Computed values

Within r2SCAN+rVV10, ordered RbBr0.5Cl0.5 [#11] is found to have a net moment of 0.0 μB/atom.